crystal	symmetry	system	theory	remark	result
monoclinic HfO₂	No. 14	P substituting for Hf (P_Hf), net spin 0 μB at charge +1 and 1 μB at charge 0, in a metastable form at charge +1	HSE06	one charge is never the lowest (negative U)	mass-weighted lattice relaxation ΔQ between the +1 and 0 charge states 6.59 amu^½ Å; maximum atomic displacement between charge states +1 and 0 0.80 Å
gas-phase protolysis MoCp(CO)2(NO) + HCOOH → Mo(HCOO)(CO)2(NO) + CpH	-	-	ωB97X-D3(BJ)	-	S(products) − S(reactants) at 298 K and 1 bar 9.6 J/(mol K); zero-point vibrational energy contribution to the heat of reaction -4.6 kJ/mol
breaking of the Ge-Si bond in a cluster model of SiGe, GeH₂(OH)-SiH₃, on reaction with OH⁻ in the aqueous phase	-	3 further explicit waters, etchant at 1 mol/L, associative path	PBE0-D3(BJ)/SMD//B3LYP-D4	this method missed its lab check	G_rel of the product complex (25 °C, reference: infinitely separated reactants) 6.8 kJ/mol
substitutional Si on Ti sites at the (011) twin boundary of C54-TiSi₂	-	substituting on the most compressed Ti site, one antisite atom per 1.13 nm², with a the shortest axis and c the longest	r²SCAN	not checked against measurements	ΔE_seg from a substitutional site in bulk TiSi₂ (negative = attractive) -0.11 eV